Relaxed structures from a DFT study of Co on Al's site at the threading edge (a-type) dislocation in AlN (P63mc)

They can include metastable forms and reference structures, such as a clean host or a free molecule. Learned potentials proposed many of the starting structures, and made any amorphous part.

The defect in the perfect supercell (Al335CoN336, net moment 4 μB), relaxed in r2SCAN:
672
Lattice="17.088 -18.8346 0 20.1949 18.8346 0 0 0 9.9566" pbc="T T T"
N 17.077 -17.047 1.935
N 15.532 -14.349 1.881
N 18.642 -14.35 1.885
N 21.75 -14.349 1.883
N 10.873 -11.659 1.884
N 13.98 -11.659 1.883
N 17.088 -11.659 1.882
N 20.197 -11.658 1.883
N 23.304 -11.659 1.883
N 9.32 -8.969 1.884
N 12.427 -8.968 1.884
N 15.535 -8.969 1.883
N 18.642 -8.969 1.883
N 21.749 -8.968 1.884
N 24.856 -8.968 1.884
N 7.767 -6.278 1.884
N 10.874 -6.278 1.884
N 13.981 -6.278 1.883
N 17.088 -6.278 1.883
N 20.195 -6.278 1.884
N 23.302 -6.278 1.884
N 26.409 -6.278 1.884
N 29.515 -6.279 1.884
N 6.214 -3.588 1.883
N 9.321 -3.587 1.883
N 12.428 -3.588 1.883
N 15.535 -3.588 1.884
N 18.641 -3.588 1.884
N 21.748 -3.587 1.884
N 24.855 -3.587 1.884
N 27.962 -3.588 1.885
N 31.068 -3.589 1.885
N 1.554 -0.9 1.881
N 4.661 -0.897 1.882
N 7.768 -0.897 1.883
N 10.875 -0.897 1.883
N 13.981 -0.897 1.884
N 17.088 -0.897 1.884
N 20.195 -0.897 1.884
N 23.301 -0.897 1.884
N 26.408 -0.897 1.884
N 29.514 -0.897 1.885
N 32.62 -0.898 1.886
N 35.725 -0.903 1.888
N 3.108 1.794 1.885
N 6.216 1.795 1.883
N 9.322 1.794 1.883
N 12.428 1.794 1.884
N 15.535 1.794 1.884
N 18.641 1.794 1.884
N 21.748 1.794 1.884
N 24.854 1.794 1.884
N 27.96 1.794 1.885
N 31.065 1.794 1.885
N 34.168 1.793 1.888
N 7.769 4.485 1.883
N 10.875 4.484 1.884
N 13.982 4.484 1.884
N 17.088 4.484 1.884
N 20.195 4.484 1.884
N 23.301 4.484 1.884
N 26.408 4.485 1.884
N 29.514 4.485 1.884
N 32.621 4.485 1.884
N 9.322 7.175 1.884
N 12.428 7.175 1.884
N 15.535 7.175 1.884
N 18.642 7.175 1.884
N 21.748 7.175 1.884
N 24.855 7.175 1.884
N 27.962 7.175 1.884
N 10.875 9.866 1.884
N 13.981 9.865 1.884
N 17.088 9.865 1.884
N 20.195 9.865 1.884
N 23.302 9.866 1.884
N 26.409 9.866 1.884
N 15.534 12.555 1.885
N 18.641 12.555 1.884
N 21.748 12.556 1.884
N 24.855 12.556 1.884
N 17.086 15.243 1.885
N 20.194 15.246 1.884
N 23.302 15.246 1.883
Al 13.98 -15.247 2.474
Al 17.084 -15.242 2.471
Al 20.196 -15.246 2.473
Al 12.427 -12.556 2.473
Al 15.534 -12.554 2.471
Al 18.643 -12.554 2.472
Al 21.75 -12.556 2.473
Al 10.874 -9.865 2.473
Al 13.981 -9.865 2.473
Al 17.088 -9.866 2.472
Al 20.196 -9.865 2.473
Al 23.303 -9.865 2.473
Al 26.409 -9.866 2.473
Al 9.321 -7.175 2.473
Al 12.427 -7.175 2.473
Al 15.535 -7.175 2.473
Al 18.642 -7.175 2.473
Al 21.749 -7.175 2.473
Al 24.855 -7.175 2.473
Al 27.962 -7.175 2.473
Al 4.661 -4.485 2.473
Al 7.767 -4.484 2.473
Al 10.874 -4.484 2.473
Al 13.981 -4.485 2.473
Al 17.088 -4.484 2.473
Al 20.195 -4.484 2.473
Al 23.302 -4.484 2.473
Al 26.408 -4.485 2.474
Al 29.515 -4.485 2.474
Al 3.109 -1.795 2.471
Al 6.214 -1.794 2.472
Al 9.321 -1.794 2.473
Al 12.428 -1.794 2.473
Al 15.535 -1.794 2.473
Al 18.641 -1.794 2.473
Al 21.748 -1.794 2.473
Al 24.854 -1.794 2.474
Al 27.961 -1.794 2.474
Al 31.067 -1.795 2.474
Al 34.171 -1.798 2.476
Al 1.556 0.891 2.471
Al 4.663 0.897 2.472
Al 7.769 0.897 2.473
Al 10.875 0.897 2.473
Al 13.982 0.897 2.473
Al 17.088 0.897 2.473
Al 20.195 0.897 2.473
Al 23.301 0.897 2.473
Al 26.407 0.897 2.474
Al 29.512 0.897 2.475
Al 32.616 0.895 2.476
Al 35.716 0.889 2.48
Al 6.215 3.588 2.473
Al 9.322 3.588 2.473
Al 12.428 3.587 2.473
Al 15.535 3.587 2.473
Al 18.641 3.587 2.473
Al 21.748 3.587 2.473
Al 24.855 3.588 2.473
Al 27.961 3.588 2.474
Al 31.067 3.588 2.474
Al 7.769 6.279 2.473
Al 10.875 6.278 2.473
Al 13.982 6.278 2.473
Al 17.088 6.278 2.473
Al 20.195 6.278 2.473
Al 23.302 6.278 2.473
Al 26.408 6.278 2.473
Al 29.515 6.279 2.473
Al 12.428 8.968 2.473
Al 15.535 8.968 2.473
Al 18.642 8.968 2.473
Al 21.748 8.969 2.473
Al 24.855 8.969 2.473
Al 27.962 8.969 2.473
Al 13.98 11.658 2.474
Al 17.088 11.658 2.474
Al 20.195 11.659 2.473
Al 23.302 11.659 2.473
Al 26.409 11.659 2.473
Al 15.533 14.348 2.475
Al 18.641 14.349 2.474
Al 21.748 14.349 2.473
Al 20.194 17.04 2.474
N 13.979 -15.247 4.373
N 17.088 -15.243 4.374
N 20.197 -15.246 4.37
N 12.427 -12.556 4.373
N 15.534 -12.555 4.371
N 18.643 -12.554 4.371
N 21.75 -12.555 4.372
N 10.874 -9.866 4.373
N 13.981 -9.865 4.373
N 17.088 -9.865 4.372
N 20.196 -9.865 4.372
N 23.303 -9.865 4.373
N 26.409 -9.866 4.373
N 9.321 -7.175 4.373
N 12.428 -7.175 4.373
N 15.535 -7.175 4.373
N 18.642 -7.175 4.373
N 21.749 -7.175 4.373
N 24.855 -7.175 4.373
N 27.962 -7.175 4.373
N 4.661 -4.485 4.373
N 7.767 -4.484 4.373
N 10.874 -4.484 4.373
N 13.981 -4.485 4.373
N 17.088 -4.484 4.373
N 20.195 -4.484 4.373
N 23.302 -4.484 4.373
N 26.408 -4.484 4.373
N 29.515 -4.485 4.374
N 3.108 -1.795 4.371
N 6.214 -1.794 4.372
N 9.321 -1.794 4.372
N 12.428 -1.794 4.373
N 15.535 -1.794 4.373
N 18.641 -1.794 4.373
N 21.748 -1.794 4.373
N 24.855 -1.794 4.373
N 27.961 -1.794 4.374
N 31.067 -1.795 4.375
N 34.173 -1.796 4.375
N 1.557 0.895 4.374
N 4.663 0.897 4.371
N 7.769 0.897 4.372
N 10.875 0.897 4.373
N 13.982 0.897 4.373
N 17.088 0.897 4.373
N 20.195 0.897 4.373
N 23.301 0.897 4.373
N 26.407 0.897 4.374
N 29.513 0.896 4.374
N 32.619 0.896 4.375
N 35.722 0.892 4.379
N 6.215 3.588 4.372
N 9.322 3.588 4.373
N 12.428 3.587 4.373
N 15.535 3.587 4.373
N 18.642 3.587 4.373
N 21.748 3.587 4.373
N 24.855 3.588 4.373
N 27.961 3.588 4.373
N 31.068 3.588 4.374
N 7.768 6.279 4.373
N 10.875 6.278 4.373
N 13.981 6.278 4.373
N 17.088 6.278 4.373
N 20.195 6.278 4.373
N 23.302 6.278 4.373
N 26.408 6.278 4.373
N 29.515 6.278 4.373
N 12.428 8.969 4.373
N 15.535 8.968 4.373
N 18.641 8.968 4.373
N 21.748 8.969 4.373
N 24.855 8.969 4.373
N 27.962 8.969 4.373
N 13.98 11.659 4.373
N 17.088 11.659 4.373
N 20.195 11.659 4.373
N 23.302 11.659 4.373
N 26.409 11.659 4.373
N 15.533 14.349 4.374
N 18.641 14.349 4.374
N 21.748 14.35 4.373
N 20.194 17.04 4.373
Al 17.086 -17.042 4.951
Al 15.532 -14.348 4.96
Al 18.644 -14.348 4.958
Al 21.75 -14.349 4.961
Al 10.874 -11.659 4.962
Al 13.981 -11.659 4.962
Al 17.088 -11.659 4.961
Al 20.196 -11.658 4.961
Al 23.303 -11.659 4.962
Al 9.321 -8.969 4.962
Al 12.427 -8.969 4.962
Al 15.535 -8.969 4.962
Al 18.642 -8.969 4.962
Al 21.749 -8.968 4.962
Al 24.856 -8.969 4.962
Al 7.767 -6.278 4.962
Al 10.874 -6.278 4.962
Al 13.981 -6.278 4.962
Al 17.088 -6.278 4.962
Al 20.195 -6.278 4.962
Al 23.302 -6.278 4.962
Al 26.409 -6.278 4.963
Al 29.515 -6.279 4.963
Al 6.214 -3.587 4.962
Al 9.321 -3.587 4.962
Al 12.428 -3.588 4.962
Al 15.535 -3.588 4.962
Al 18.641 -3.588 4.962
Al 21.748 -3.588 4.962
Al 24.855 -3.588 4.963
Al 27.961 -3.588 4.963
Al 31.068 -3.588 4.963
Al 1.554 -0.9 4.96
Al 4.661 -0.897 4.961
Al 7.768 -0.897 4.962
Al 10.875 -0.897 4.962
Al 13.981 -0.897 4.962
Al 17.088 -0.897 4.962
Al 20.195 -0.897 4.962
Al 23.301 -0.897 4.963
Al 26.408 -0.897 4.963
Al 29.514 -0.897 4.963
Al 32.62 -0.898 4.965
Al 35.727 -0.901 4.964
Al 3.11 1.795 4.958
Al 6.216 1.794 4.961
Al 9.322 1.794 4.962
Al 12.428 1.794 4.962
Al 15.535 1.794 4.962
Al 18.641 1.794 4.962
Al 21.748 1.794 4.962
Al 24.854 1.794 4.963
Al 27.96 1.794 4.963
Al 31.066 1.794 4.964
Al 34.171 1.794 4.964
Al 7.769 4.485 4.962
Al 10.875 4.484 4.962
Al 13.982 4.484 4.962
Al 17.088 4.484 4.962
Al 20.195 4.484 4.962
Al 23.301 4.484 4.963
Al 26.408 4.485 4.963
Al 29.514 4.485 4.963
Al 32.621 4.485 4.963
Al 9.322 7.175 4.962
Al 12.428 7.175 4.962
Al 15.535 7.175 4.962
Al 18.642 7.175 4.962
Al 21.748 7.175 4.962
Al 24.855 7.175 4.962
Al 27.962 7.175 4.962
Al 10.874 9.866 4.962
Al 13.981 9.865 4.963
Al 17.088 9.865 4.963
Al 20.195 9.865 4.963
Al 23.302 9.866 4.962
Al 26.409 9.866 4.962
Al 15.534 12.555 4.963
Al 18.641 12.555 4.963
Al 21.748 12.556 4.962
Al 24.855 12.556 4.962
Al 17.087 15.245 4.964
Al 20.195 15.246 4.963
Al 23.302 15.246 4.962
N 17.086 -17.042 6.857
N 15.531 -14.349 6.857
N 18.647 -14.348 6.855
N 21.751 -14.349 6.861
N 10.874 -11.659 6.862
N 13.981 -11.659 6.861
N 17.089 -11.66 6.862
N 20.197 -11.658 6.861
N 23.304 -11.658 6.861
N 9.32 -8.969 6.862
N 12.427 -8.969 6.862
N 15.535 -8.969 6.862
N 18.642 -8.969 6.862
N 21.749 -8.968 6.862
N 24.856 -8.968 6.862
N 7.767 -6.278 6.862
N 10.874 -6.278 6.862
N 13.981 -6.278 6.862
N 17.088 -6.278 6.862
N 20.195 -6.278 6.862
N 23.302 -6.278 6.862
N 26.409 -6.278 6.862
N 29.516 -6.279 6.863
N 6.214 -3.587 6.862
N 9.321 -3.587 6.862
N 12.428 -3.588 6.862
N 15.535 -3.588 6.862
N 18.641 -3.588 6.862
N 21.748 -3.587 6.862
N 24.855 -3.587 6.862
N 27.962 -3.588 6.863
N 31.068 -3.588 6.863
N 1.553 -0.901 6.857
N 4.66 -0.896 6.862
N 7.768 -0.897 6.862
N 10.875 -0.897 6.862
N 13.981 -0.897 6.862
N 17.088 -0.897 6.862
N 20.195 -0.897 6.862
N 23.301 -0.897 6.862
N 26.408 -0.897 6.863
N 29.515 -0.897 6.863
N 32.622 -0.897 6.865
N 35.729 -0.9 6.864
N 3.111 1.797 6.855
N 6.216 1.794 6.861
N 9.322 1.794 6.862
N 12.429 1.794 6.862
N 15.535 1.794 6.862
N 18.642 1.794 6.862
N 21.748 1.794 6.862
N 24.854 1.794 6.862
N 27.961 1.794 6.863
N 31.067 1.794 6.863
N 34.173 1.795 6.864
N 7.769 4.485 6.861
N 10.876 4.485 6.862
N 13.982 4.484 6.862
N 17.088 4.484 6.862
N 20.195 4.484 6.862
N 23.301 4.484 6.862
N 26.408 4.485 6.863
N 29.514 4.485 6.863
N 32.621 4.485 6.863
N 9.322 7.175 6.862
N 12.428 7.175 6.862
N 15.535 7.175 6.862
N 18.642 7.175 6.862
N 21.748 7.175 6.862
N 24.855 7.175 6.862
N 27.962 7.175 6.862
N 10.875 9.866 6.862
N 13.981 9.865 6.862
N 17.088 9.865 6.862
N 20.195 9.865 6.862
N 23.302 9.866 6.862
N 26.409 9.866 6.862
N 15.534 12.555 6.863
N 18.641 12.555 6.863
N 21.748 12.556 6.862
N 24.855 12.556 6.862
N 17.087 15.245 6.863
N 20.194 15.246 6.863
N 23.302 15.247 6.861
Al 17.09 -15.244 7.435
Al 20.197 -15.246 7.449
Al 1.557 0.897 7.435
Al 35.728 0.896 7.446
Al 13.98 -15.246 7.451
Al 12.427 -12.556 7.451
Al 15.535 -12.556 7.451
Al 18.644 -12.556 7.451
Al 21.75 -12.555 7.45
Al 10.874 -9.865 7.451
Al 13.981 -9.865 7.451
Al 17.088 -9.866 7.451
Al 20.196 -9.865 7.451
Al 23.303 -9.865 7.451
Al 26.409 -9.866 7.451
Al 9.321 -7.175 7.451
Al 12.428 -7.175 7.451
Al 15.535 -7.175 7.451
Al 18.642 -7.175 7.451
Al 21.749 -7.174 7.451
Al 24.855 -7.175 7.451
Al 27.962 -7.175 7.452
Al 4.661 -4.485 7.451
Al 7.767 -4.484 7.451
Al 10.874 -4.484 7.451
Al 13.981 -4.485 7.451
Al 17.088 -4.484 7.451
Al 20.195 -4.484 7.451
Al 23.302 -4.484 7.451
Al 26.408 -4.484 7.452
Al 29.515 -4.485 7.452
Al 3.107 -1.794 7.451
Al 6.214 -1.793 7.451
Al 9.321 -1.794 7.451
Al 12.428 -1.794 7.451
Al 15.535 -1.794 7.451
Al 18.641 -1.794 7.451
Al 21.748 -1.794 7.451
Al 24.855 -1.794 7.452
Al 27.961 -1.794 7.452
Al 31.068 -1.795 7.453
Al 34.174 -1.796 7.454
Al 4.662 0.898 7.451
Al 7.769 0.897 7.451
Al 10.875 0.897 7.451
Al 13.982 0.897 7.451
Al 17.088 0.897 7.451
Al 20.195 0.897 7.451
Al 23.301 0.897 7.452
Al 26.407 0.897 7.452
Al 29.513 0.897 7.452
Al 32.62 0.897 7.454
Al 6.216 3.588 7.45
Al 9.322 3.588 7.451
Al 12.429 3.587 7.451
Al 15.535 3.587 7.451
Al 18.642 3.587 7.451
Al 21.748 3.587 7.452
Al 24.855 3.588 7.452
Al 27.961 3.588 7.452
Al 31.068 3.588 7.452
Al 7.769 6.279 7.451
Al 10.875 6.278 7.451
Al 13.982 6.278 7.451
Al 17.088 6.278 7.452
Al 20.195 6.278 7.452
Al 23.302 6.278 7.452
Al 26.408 6.278 7.452
Al 29.515 6.279 7.452
Al 12.428 8.969 7.452
Al 15.535 8.968 7.452
Al 18.642 8.968 7.452
Al 21.748 8.969 7.452
Al 24.855 8.969 7.451
Al 27.962 8.969 7.451
Al 13.981 11.659 7.452
Al 17.088 11.659 7.452
Al 20.195 11.659 7.452
Al 23.302 11.659 7.451
Al 26.409 11.659 7.451
Al 15.533 14.349 7.452
Al 18.641 14.349 7.452
Al 21.749 14.35 7.451
Al 20.195 17.04 7.451
N 17.102 -15.196 9.325
N 20.202 -15.243 9.35
N 1.605 0.883 9.325
N 13.98 -15.246 9.351
N 12.427 -12.555 9.351
N 15.533 -12.553 9.35
N 21.752 -12.554 9.35
N 18.648 -12.549 9.351
N 10.874 -9.865 9.351
N 13.981 -9.864 9.351
N 17.088 -9.865 9.351
N 20.197 -9.862 9.351
N 23.303 -9.864 9.351
N 26.409 -9.865 9.351
N 9.321 -7.175 9.351
N 12.427 -7.175 9.351
N 15.535 -7.175 9.351
N 18.642 -7.175 9.351
N 21.749 -7.174 9.351
N 24.855 -7.175 9.351
N 27.962 -7.175 9.351
N 4.661 -4.485 9.351
N 7.768 -4.484 9.351
N 10.874 -4.484 9.351
N 13.981 -4.485 9.351
N 17.088 -4.484 9.351
N 20.195 -4.484 9.351
N 23.302 -4.484 9.351
N 26.408 -4.484 9.352
N 29.514 -4.485 9.352
N 3.109 -1.797 9.35
N 6.215 -1.794 9.351
N 9.322 -1.794 9.351
N 12.428 -1.794 9.351
N 15.535 -1.794 9.351
N 18.641 -1.794 9.351
N 21.748 -1.794 9.351
N 24.854 -1.794 9.352
N 27.961 -1.794 9.352
N 31.067 -1.795 9.353
N 34.17 -1.803 9.354
N 4.67 0.899 9.351
N 7.771 0.897 9.35
N 10.876 0.897 9.351
N 13.982 0.897 9.351
N 17.088 0.897 9.351
N 20.195 0.897 9.351
N 23.301 0.897 9.351
N 26.407 0.897 9.352
N 29.511 0.896 9.352
N 32.612 0.896 9.354
N 35.678 0.867 9.35
N 6.218 3.589 9.35
N 9.323 3.588 9.351
N 12.429 3.587 9.351
N 15.535 3.587 9.351
N 18.642 3.587 9.351
N 21.748 3.587 9.351
N 24.855 3.588 9.352
N 27.961 3.588 9.352
N 31.067 3.588 9.352
N 7.769 6.279 9.351
N 10.875 6.278 9.351
N 13.982 6.278 9.351
N 17.088 6.278 9.351
N 20.195 6.278 9.351
N 23.302 6.278 9.351
N 26.408 6.278 9.351
N 29.515 6.279 9.351
N 12.428 8.968 9.351
N 15.535 8.968 9.351
N 18.642 8.968 9.351
N 21.748 8.969 9.351
N 24.855 8.969 9.351
N 27.962 8.969 9.351
N 13.98 11.658 9.352
N 17.088 11.659 9.352
N 20.195 11.659 9.351
N 23.302 11.659 9.351
N 26.409 11.659 9.351
N 15.532 14.347 9.352
N 18.641 14.348 9.352
N 21.749 14.349 9.351
N 20.196 17.039 9.351
Co 17.08 -17.046 9.925
Al 15.533 -14.348 9.94
Al 18.654 -14.342 9.944
Al 21.754 -14.347 9.939
Al 10.873 -11.659 9.94
Al 13.98 -11.658 9.94
Al 17.09 -11.659 9.938
Al 20.2 -11.655 9.94
Al 23.305 -11.658 9.94
Al 9.32 -8.968 9.94
Al 12.427 -8.968 9.94
Al 15.535 -8.969 9.94
Al 18.642 -8.968 9.94
Al 21.75 -8.967 9.94
Al 24.856 -8.968 9.94
Al 7.767 -6.278 9.94
Al 10.874 -6.278 9.94
Al 13.981 -6.278 9.94
Al 17.088 -6.278 9.94
Al 20.195 -6.278 9.94
Al 23.302 -6.277 9.94
Al 26.409 -6.278 9.941
Al 29.515 -6.279 9.941
Al 6.214 -3.587 9.94
Al 9.321 -3.587 9.94
Al 12.428 -3.588 9.94
Al 15.535 -3.588 9.94
Al 18.641 -3.588 9.94
Al 21.748 -3.587 9.94
Al 24.855 -3.587 9.941
Al 27.961 -3.588 9.941
Al 31.068 -3.589 9.942
Al 1.554 -0.9 9.94
Al 4.661 -0.895 9.938
Al 7.768 -0.897 9.94
Al 10.875 -0.897 9.94
Al 13.981 -0.897 9.94
Al 17.088 -0.897 9.94
Al 20.195 -0.897 9.94
Al 23.301 -0.897 9.941
Al 26.407 -0.897 9.941
Al 29.514 -0.897 9.942
Al 32.62 -0.898 9.942
Al 35.726 -0.915 9.947
Al 3.121 1.8 9.944
Al 6.22 1.795 9.94
Al 9.323 1.794 9.94
Al 12.429 1.794 9.94
Al 15.535 1.794 9.94
Al 18.641 1.794 9.94
Al 21.748 1.794 9.941
Al 24.854 1.794 9.941
Al 27.959 1.794 9.941
Al 31.062 1.794 9.942
Al 34.159 1.799 9.947
Al 7.77 4.486 9.94
Al 10.876 4.485 9.94
Al 13.982 4.484 9.94
Al 17.088 4.484 9.941
Al 20.195 4.484 9.941
Al 23.301 4.484 9.941
Al 26.408 4.485 9.941
Al 29.514 4.485 9.941
Al 32.62 4.487 9.941
Al 9.322 7.176 9.94
Al 12.428 7.175 9.941
Al 15.535 7.175 9.941
Al 18.642 7.175 9.941
Al 21.748 7.175 9.941
Al 24.855 7.175 9.941
Al 27.962 7.176 9.941
Al 10.875 9.866 9.941
Al 13.981 9.865 9.941
Al 17.088 9.865 9.941
Al 20.195 9.865 9.941
Al 23.302 9.865 9.941
Al 26.409 9.866 9.94
Al 15.533 12.554 9.941
Al 18.641 12.555 9.941
Al 21.749 12.555 9.94
Al 24.856 12.556 9.94
Al 17.085 15.241 9.942
Al 20.196 15.244 9.941
Al 23.303 15.245 9.94
